Simulation summary

We ran r2SCAN meta-GGA on EuTaO₄ (space group #13) (absolute temperature 300 K) and found that its lattice thermal conductivity κ<sub>L</sub> is 7.4 W m⁻¹ K⁻¹, its isotopically pure κ<sub>ph</sub> is 7.4 W m⁻¹ K⁻¹, its phonon thermal conductivity for a grain size of 100 nm is 4.9 W m⁻¹ K⁻¹, its phonon thermal diffusivity is 2.9 mm²/s, its volumetric heat capacity at constant volume is 2.52 MJ/(m³ K) and its heat-capacity-weighted anharmonic phonon linewidth as a percentage of frequency is 1.7.
When TiHfBa<sub>2</sub>O<sub>6</sub> (space group P4mm) (300 K) is calculated with r2SCAN meta-GGA, the κ<sub>L</sub> along a is 6.8 W m⁻¹ K⁻¹, the lattice thermal conductivity along [010] is 6.8 W m⁻¹ K⁻¹ and the LTC along the c-axis is 6.4 W m⁻¹ K⁻¹.
We ran r2SCAN meta-GGA on kappa-Al<sub>2</sub>O<sub>3</sub> (600 K) and found that its lattice thermal conductivity κ<sub>L</sub> is 4.9 W m⁻¹ K⁻¹, its isotopically pure κ<sub>ph</sub> is 5.0 W m⁻¹ K⁻¹, its phonon thermal conductivity for a grain size of 100 nm is 4.4 W m⁻¹ K⁻¹, its phonon thermal diffusivity is 1.2 mm²/s, its volumetric heat capacity at constant volume is 4.05 MJ/(m³ K) and its heat-capacity-weighted anharmonic phonon linewidth as a percentage of frequency is 2.9.
We ran r²SCAN+rVV10 on Sn<sub>3</sub>Se<sub>2</sub>S<sub>2</sub> (space group C2/m) (600 K) and found that its lattice thermal conductivity κ<sub>L</sub> is 1.0 W m⁻¹ K⁻¹, its isotopically pure κ<sub>ph</sub> is 1.0 W m⁻¹ K⁻¹, its phonon thermal conductivity for a grain size of 100 nm is 0.88 W m⁻¹ K⁻¹, its phonon thermal diffusivity is 0.70 mm²/s, its volumetric heat capacity at constant volume is 1.47 MJ/(m³ K) and its heat-capacity-weighted anharmonic phonon linewidth as a percentage of frequency is 4.7.
We ran r2SCAN meta-GGA on LaIrO3 (space group Pnma) (at 600 K) and found that its lattice thermal conductivity κ<sub>L</sub> is 3.3 W m⁻¹ K⁻¹, its isotopically pure κ<sub>ph</sub> is 3.3 W m⁻¹ K⁻¹, its phonon thermal conductivity for a grain size of 100 nm is 2.7 W m⁻¹ K⁻¹, its phonon thermal diffusivity is 1.1 mm²/s, its volumetric heat capacity at constant volume is 3.07 MJ/(m³ K) and its heat-capacity-weighted anharmonic phonon linewidth as a percentage of frequency is 5.3.
We ran r2SCAN meta-GGA on CaGeWO<sub>6</sub> (space group P-31c) (300 K) and found that its lattice thermal conductivity κ<sub>L</sub> is 5.1 W m⁻¹ K⁻¹, its isotopically pure κ<sub>ph</sub> is 5.1 W m⁻¹ K⁻¹, its phonon thermal conductivity for a grain size of 100 nm is 3.6 W m⁻¹ K⁻¹, its phonon thermal diffusivity is 2.0 mm²/s, its volumetric heat capacity at constant volume is 2.47 MJ/(m³ K) and its heat-capacity-weighted anharmonic phonon linewidth as a percentage of frequency is 2.5.
When orthorhombic Ga<sub>2</sub>Se<sub>3</sub> (space group Imm2) (600 K) is calculated with r²SCAN+rVV10, the κ<sub>L</sub> along a is 4.9 W m⁻¹ K⁻¹, the lattice thermal conductivity along [010] is 2.5 W m⁻¹ K⁻¹ and the LTC along the c-axis is 2.2 W m⁻¹ K⁻¹.
When Bi2NiO6 (space group Pnnm) (at 300 K) is calculated with r²SCAN+U, the lattice thermal conductivity κ<sub>L</sub> is 13 W m⁻¹ K⁻¹, the isotopically pure κ<sub>ph</sub> is 13 W m⁻¹ K⁻¹, the phonon thermal conductivity for a grain size of 100 nm is 6.8 W m⁻¹ K⁻¹, the phonon thermal diffusivity is 5.3 mm²/s, the volumetric heat capacity at constant volume is 2.50 MJ/(m³ K) and the heat-capacity-weighted anharmonic phonon linewidth as a percentage of frequency is 1.1.
When LiCaN (space group Pnma) (at 300 K) is calculated with r2SCAN meta-GGA, the lattice thermal conductivity κ<sub>L</sub> is 9.0 W m⁻¹ K⁻¹, the isotopically pure κ<sub>ph</sub> is 9.2 W m⁻¹ K⁻¹, the phonon thermal conductivity for a grain size of 100 nm is 6.6 W m⁻¹ K⁻¹, the phonon thermal diffusivity is 3.9 mm²/s, the volumetric heat capacity at constant volume is 2.32 MJ/(m³ K) and the heat-capacity-weighted anharmonic phonon linewidth as a percentage of frequency is 2.0.
When MoSeS (space group P-6m2) (at 300 K) is calculated with r²SCAN+rVV10, the lattice thermal conductivity κ<sub>L</sub> is 47 W m⁻¹ K⁻¹, the isotopically pure κ<sub>ph</sub> is 54 W m⁻¹ K⁻¹, the phonon thermal conductivity for a grain size of 100 nm is 20 W m⁻¹ K⁻¹, the phonon thermal diffusivity is 25 mm²/s, the volumetric heat capacity at constant volume is 1.89 MJ/(m³ K) and the heat-capacity-weighted anharmonic phonon linewidth as a percentage of frequency is 0.25.
We ran r²SCAN+rVV10 on WTeSe (space group P-6m2) (600 K) and found that its lattice thermal conductivity κ<sub>L</sub> is 11 W m⁻¹ K⁻¹, its isotopically pure κ<sub>ph</sub> is 11 W m⁻¹ K⁻¹, its phonon thermal conductivity for a grain size of 100 nm is 7.0 W m⁻¹ K⁻¹, its phonon thermal diffusivity is 6.3 mm²/s, its volumetric heat capacity at constant volume is 1.77 MJ/(m³ K) and its heat-capacity-weighted anharmonic phonon linewidth as a percentage of frequency is 0.64.
When Tb2OS2 (space group P21/c) (at 600 K) is calculated with r2SCAN meta-GGA, the κ<sub>L</sub> along a is 1.8 W m⁻¹ K⁻¹, the lattice thermal conductivity along [010] is 2.2 W m⁻¹ K⁻¹ and the LTC along the c-axis is 1.9 W m⁻¹ K⁻¹.
When AlHg<sub>2</sub>CuSe<sub>4</sub> (space group I-4) (300 K) is calculated with r²SCAN+rVV10, the lattice thermal conductivity κ<sub>L</sub> is 0.71 W m⁻¹ K⁻¹, the isotopically pure κ<sub>ph</sub> is 0.71 W m⁻¹ K⁻¹, the phonon thermal conductivity for a grain size of 100 nm is 0.50 W m⁻¹ K⁻¹, the phonon thermal diffusivity is 0.45 mm²/s, the volumetric heat capacity at constant volume is 1.58 MJ/(m³ K) and the heat-capacity-weighted anharmonic phonon linewidth as a percentage of frequency is 5.4.
When ZrMnO<sub>3</sub> (space group R3c) (300 K) is calculated with r²SCAN+U, the lattice thermal conductivity κ<sub>L</sub> is 7.1 W m⁻¹ K⁻¹, the isotopically pure κ<sub>ph</sub> is 7.2 W m⁻¹ K⁻¹, the phonon thermal conductivity for a grain size of 100 nm is 4.5 W m⁻¹ K⁻¹, the phonon thermal diffusivity is 2.6 mm²/s, the volumetric heat capacity at constant volume is 2.72 MJ/(m³ K) and the heat-capacity-weighted anharmonic phonon linewidth as a percentage of frequency is 2.6.
When Ba2Zr3O8 (space group C2/m) (at 600 K) is calculated with r2SCAN meta-GGA, the κ<sub>L</sub> along a is 2.0 W m⁻¹ K⁻¹, the lattice thermal conductivity along [010] is 2.5 W m⁻¹ K⁻¹ and the LTC along the c-axis is 3.0 W m⁻¹ K⁻¹.
We ran r²SCAN+rVV10 on Al<sub>2</sub>MgTe<sub>4</sub> (space group I-42m) (300 K) and found that its lattice thermal conductivity κ<sub>L</sub> is 7.5 W m⁻¹ K⁻¹, its isotopically pure κ<sub>ph</sub> is 7.8 W m⁻¹ K⁻¹, its phonon thermal conductivity for a grain size of 100 nm is 4.5 W m⁻¹ K⁻¹, its phonon thermal diffusivity is 6.2 mm²/s, its volumetric heat capacity at constant volume is 1.21 MJ/(m³ K) and its heat-capacity-weighted anharmonic phonon linewidth as a percentage of frequency is 0.63.
We ran r2SCAN meta-GGA on NaBO<sub>2</sub> (space group R-3c) (300 K) and found that its κ<sub>L</sub> along a is 1.3 W m⁻¹ K⁻¹, its lattice thermal conductivity along [010] is 1.3 W m⁻¹ K⁻¹ and its LTC along the c-axis is 1.1 W m⁻¹ K⁻¹.
We ran r2SCAN meta-GGA on TiRhSn (space group Cm) (at 600 K) and found that its lattice thermal conductivity κ<sub>L</sub> is 3.9 W m⁻¹ K⁻¹, its isotopically pure κ<sub>ph</sub> is 4.0 W m⁻¹ K⁻¹, its phonon thermal conductivity for a grain size of 100 nm is 2.8 W m⁻¹ K⁻¹, its phonon thermal diffusivity is 1.8 mm²/s, its volumetric heat capacity at constant volume is 2.20 MJ/(m³ K) and its heat-capacity-weighted anharmonic phonon linewidth as a percentage of frequency is 1.5.
When Cs2Ga2As2O (space group C2/m) (at 300 K) is calculated with r²SCAN+rVV10, the κ<sub>L</sub> along a is 3.2 W m⁻¹ K⁻¹, the lattice thermal conductivity along [010] is 3.0 W m⁻¹ K⁻¹ and the LTC along the c-axis is 1.7 W m⁻¹ K⁻¹.
When NbScSi<sub>2</sub>O<sub>8</sub> (space group I-4m2) (600 K) is calculated with r2SCAN meta-GGA, the κ<sub>L</sub> along a is 7.3 W m⁻¹ K⁻¹, the lattice thermal conductivity along [010] is 7.3 W m⁻¹ K⁻¹ and the LTC along the c-axis is 8.5 W m⁻¹ K⁻¹.
When Gd2CuO4 (space group Cmce) (at 300 K) is calculated with r2SCAN meta-GGA, the lattice thermal conductivity κ<sub>L</sub> is 6.9 W m⁻¹ K⁻¹, the isotopically pure κ<sub>ph</sub> is 7.0 W m⁻¹ K⁻¹, the phonon thermal conductivity for a grain size of 100 nm is 5.3 W m⁻¹ K⁻¹, the phonon thermal diffusivity is 2.6 mm²/s, the volumetric heat capacity at constant volume is 2.66 MJ/(m³ K) and the heat-capacity-weighted anharmonic phonon linewidth as a percentage of frequency is 2.4.
We ran r2SCAN meta-GGA on Al<sub>9</sub>Co<sub>2</sub> (space group P2<sub>1</sub>/c) (600 K) (remark: metallic, and in good metals electrons carry most of the heat; by r2SCAN, their part is 26 W/(m K) at 300 K; the lattice part leaves out scattering by electrons, so may be too high) and found that its lattice thermal conductivity κ<sub>L</sub> is 2.3 W m⁻¹ K⁻¹, its isotopically pure κ<sub>ph</sub> is 2.3 W m⁻¹ K⁻¹, its phonon thermal conductivity for a grain size of 100 nm is 2.0 W m⁻¹ K⁻¹, its phonon thermal diffusivity is 0.85 mm²/s, its volumetric heat capacity at constant volume is 2.72 MJ/(m³ K) and its heat-capacity-weighted anharmonic phonon linewidth as a percentage of frequency is 3.7.
We ran r2SCAN meta-GGA on ZnCdSeS (space group R3m) (300 K) and found that its lattice thermal conductivity κ<sub>L</sub> is 5.7 W m⁻¹ K⁻¹, its isotopically pure κ<sub>ph</sub> is 5.8 W m⁻¹ K⁻¹, its phonon thermal conductivity for a grain size of 100 nm is 2.9 W m⁻¹ K⁻¹, its phonon thermal diffusivity is 3.5 mm²/s, its volumetric heat capacity at constant volume is 1.63 MJ/(m³ K) and its heat-capacity-weighted anharmonic phonon linewidth as a percentage of frequency is 3.2.
When CdSb<sub>2</sub>O<sub>6</sub> (space group P-31m) (600 K) is calculated with r2SCAN meta-GGA, the κ<sub>L</sub> along a is 5.5 W m⁻¹ K⁻¹, the lattice thermal conductivity along [010] is 5.5 W m⁻¹ K⁻¹ and the LTC along the c-axis is 2.8 W m⁻¹ K⁻¹.